First-principles data

compound & symmetry & system & functional & remark & result \\
\hline
BaRhAl$_6$ & P4/mmm & - & r2SCAN & - & electronic density of states near the Fermi level (within about 0.2 eV) 0.364 states/eV per atom \\
Ta4Re & R-3m & - & OFR2 & - & electronic density of states near the Fermi level (within about 0.2 eV) 0.870 states/eV per atom \\
Rh$_2$CuAl & P4/mmm & - & MS2 & - & electronic density of states near the Fermi level (within about 0.2 eV) 0.937 states/eV per atom; mean magnitude of the group velocity on the Fermi surface 2.973 10⁵ m/s \\
AgMgSn & I4mm & on the lattice of AgInSn & r2SCAN & - & electronic density of states near the Fermi level (within about 0.2 eV) 0.359 states/eV per atom; ħω_p (directional average) 7.845 eV; basal-plane Drude plasma energy ħω_p 8.223 eV; bare c-axis plasma frequency ω$_p$,c 7.028 eV; mean ρ$_0$ × λ over crystal directions 10.16 10⁻¹⁶ Ω m²; ρ$_{0λ}$ within the basal plane 9.502 10⁻¹⁶ Ω m² \\
ZrCo$_2$As$_2$ & I4/mmm & - & MS-PBEl & - & electronic density of states near the Fermi level (within about 0.2 eV) 0.376 states/eV per atom; spin polarization near the Fermi level -11.81 %; maximum local spin moment 0.709 μB \\
MgTiCuZn & F$\bar{4}$3m & - & HSE06 & - & electronic density of states near the Fermi level (within about 0.2 eV) 0.412 states/eV per atom; mean magnitude of the group velocity on the Fermi surface 5.541 10⁵ m/s; G$_{Hill}$ 55.55 GPa; Young's modulus (Voigt–Reuss–Hill average) 139.7 GPa; elastic constant C$_{11}$ 136.5 GPa; elastic constant C$_{12}$ 75.68 GPa \\
Zr$_2$LiAu & P4/mmm & - & LDA & - & electronic density of states near the Fermi level (within about 0.2 eV) 0.984 states/eV per atom; mean magnitude of the group velocity on the Fermi surface 4.149 10⁵ m/s \\
V$_2$Ta & P$\bar{3}$m1 & - & LDA & - & electronic density of states near the Fermi level (within about 0.2 eV) 1.551 states/eV per atom; mean magnitude of the group velocity on the Fermi surface 3.006 10⁵ m/s \\
ScCu$_4$Ga & Cmmm & on the lattice of YCu4Ga & vdW-DF2 & - & electronic density of states near the Fermi level (within about 0.2 eV) 0.543 states/eV per atom \\
SrRuIrAs2 & I-4m2 & on the lattice of BaRuIrAs2 & r2SCAN+SOC & - & electronic density of states near the Fermi level (within about 0.2 eV) 0.376 states/eV per atom \\
Ca$_2$Rh$_3$Pd & R$\bar{3}$m & - & r2SCAN+rVV10 & - & electronic density of states near the Fermi level (within about 0.2 eV) 0.803 states/eV per atom \\
VSe$_4$ & P4/mcc & - & HSE06 & - & electronic density of states near the Fermi level (within about 0.2 eV) 0.195 states/eV per atom \\
YZrZn$_2$ & Fm$\bar{3}$m & - & rev-vdW-DF2 & - & electronic density of states near the Fermi level (within about 0.2 eV) 1.098 states/eV per atom; mean magnitude of the group velocity on the Fermi surface 2.355 10⁵ m/s \\
AlAsSiO & P4/nmm & - & AM05 & - & electronic density of states near the Fermi level (within about 0.2 eV) 0.252 states/eV per atom \\
RhGa$_2$ & I4/mcm & - & r2SCAN & doubtful & electronic density of states near the Fermi level (within about 0.2 eV) 0.426 states/eV per atom; G$_{Hill}$ 56.04 GPa; Young's modulus (Voigt–Reuss–Hill average) 147.6 GPa; Voigt-Reuss-Hill Poisson ratio ν$_{VRH}$ 0.317 \\
NbWMo4 & Cmm2 & - & optB88-vdW & - & electronic density of states near the Fermi level (within about 0.2 eV) 0.530 states/eV per atom \\
rock-salt NbC & Fm-3m & +5.4% shear strain between [110] and [001] & LDA (VWN) & - & electronic density of states near the Fermi level (within about 0.2 eV) 0.373 states/eV per atom; mean magnitude of the group velocity on the Fermi surface 7.821 10⁵ m/s \\
Ni$_2$AgAu & P2/m & - & HSE06 & doubtful: the cell isn't fully relaxed & electronic density of states near the Fermi level (within about 0.2 eV) 0.236 states/eV per atom; spin polarization near the Fermi level -5.80 %; maximum local spin moment 1.025 μB \\
Y$_3$AsBi$_2$ & P$\bar{3}$m1 & - & PBEsol & - & electronic density of states near the Fermi level (within about 0.2 eV) 0.194 states/eV per atom; G$_{Hill}$ 37.48 GPa; Young's modulus (Voigt–Reuss–Hill average) 94.67 GPa; elastic constant C$_{11}$ 111.1 GPa; elastic constant C$_{12}$ 35.60 GPa; elastic constant C$_{13}$ 51.34 GPa \\
BAl$_3$P$_3$Sb & Pmm2 & - & r2SCAN & - & electronic density of states near the Fermi level (within about 0.2 eV) 0.074 states/eV per atom \\
NiCu$_2$ & P$\bar{3}$m1 & +1.5% uniaxial strain along [11-20] & r2SCAN & - & electronic density of states near the Fermi level (within about 0.2 eV) 0.571 states/eV per atom; mean magnitude of the group velocity on the Fermi surface 4.962 10⁵ m/s; strain energy E$_s$ 1.660 meV/atom; axial stress under uniaxial loading (tensile positive) 2.958 GPa \\
Ti$_5$W$_3$ & P4/mmm & - & r2SCAN & - & electronic density of states near the Fermi level (within about 0.2 eV) 1.492 states/eV per atom \\
ScNbB$_2$ & Amm2 & - & r2SCAN & - & electronic density of states near the Fermi level (within about 0.2 eV) 0.532 states/eV per atom; mean magnitude of the group velocity on the Fermi surface 3.646 10⁵ m/s; ħω_p (directional average) 4.306 eV; mean ρ$_0$ × λ over crystal directions 11.98 10⁻¹⁶ Ω m² \\
Al$_2$Rh & C2/m & - & PBEsol & - & electronic density of states near the Fermi level (within about 0.2 eV) 0.441 states/eV per atom; ħω_p (directional average) 4.907 eV; mean ρ$_0$ × λ over crystal directions 11.93 10⁻¹⁶ Ω m² \\